Computed values

| Formula | Space group | Case | Theory | Result | experiment |
|---|---|---|---|---|---|
| tetragonal As2 Ba2 Mn2 Te5 Zn4 | I-4m2 | - | r²SCAN+rVV10 | density 5.76 g/cm³; energy above competing phases 35 meV/atom; cohesive energy 3.32 eV/atom | - |
| rhombohedral Sc2 Te5 V1 | R-3m | - | r²SCAN+rVV10 | density 5.54 g/cm³; energy above competing phases 133 meV/atom; cohesive energy 4.21 eV/atom; states at Fermi level 0.30 per eV per atom | - |
| ScPtGe2As5 | P3m1 | - | r²SCAN+rVV10 | density 6.30 g/cm³; energy above competing phases 225 meV/atom; cohesive energy 4.11 eV/atom; states at Fermi level 0.22 per eV per atom | - |
| monoclinic Ni3 Si2 | P2_1/m | - | r²SCAN | density 6.87 g/cm³; cohesive energy 5.14 eV/atom; states at Fermi level 0.399 per eV per atom | Ni3 Si2 (orthorhombic, Cmc21): density 6.71 g/cm³ (calculated from X-ray lattice constants) |
| monoclinic B1 N5 Sn3 | P2_1/m | - | r²SCAN | density 6.94 g/cm³; cohesive energy 4.47 eV/atom | - |
| Y4InN5 | P2/m | - | r²SCAN | density 6.06 g/cm³; energy above competing phases 80 meV/atom; cohesive energy 5.79 eV/atom | - |
| hexagonal As1 F5 Mn1 Yb3 | P6_3mc | - | r²SCAN+U | density 7.57 g/cm³; states at Fermi level 0.272 per eV per atom | - |
| rhombohedral Co2 Nb1 W1 | R3m | - | r²SCAN | density 12.01 g/cm³; energy above competing phases 63 meV/atom; cohesive energy 5.97 eV/atom; states at Fermi level 0.83 per eV per atom | - |
| SnTaO2N | P-1 | - | rev-vdW-DF2 | density 6.87 g/cm³; energy above competing phases 100 meV/atom | - |
| trigonal Be1 Bi2 Sn1 | P3m1 | - | r²SCAN+rVV10 | density 7.93 g/cm³; energy above competing phases 97 meV/atom; cohesive energy 3.01 eV/atom; states at Fermi level 0.14 per eV per atom | - |
| tetragonal Ba4 F1 Mn2 O11 Sb1 Ta1 | I4_1md | - | r²SCAN | density 6.99 g/cm³; energy above competing phases 16 meV/atom; cohesive energy 5.68 eV/atom | - |
| monoclinic Se1 Si1 Te1 | P2_1/c | - | r²SCAN+rVV10 | density 4.31 g/cm³; energy above competing phases 1 meV/atom; cohesive energy 3.63 eV/atom | - |
| CaHgO2 | R-3m | no spin | r²SCAN | density 6.56 g/cm³; cohesive energy 3.98 eV/atom | - |
| rhombohedral Cu1 Ga2 Rh1 S5 | R3m | - | r²SCAN+rVV10 | density 4.65 g/cm³; energy above competing phases 79 meV/atom; cohesive energy 4.14 eV/atom; states at Fermi level 0.22 per eV per atom | - |
| monoclinic Na3 Nb4 O24 Sr5 V4 | C2 | - | r²SCAN | density 5.08 g/cm³; energy above competing phases 23 meV/atom; cohesive energy 6.06 eV/atom; states at Fermi level 0.08 per eV per atom | - |
| triclinic F8 Sb1 V1 | P-1 | - | r²SCAN+rVV10 | density 3.85 g/cm³; energy above competing phases 30 meV/atom; cohesive energy 4.27 eV/atom | - |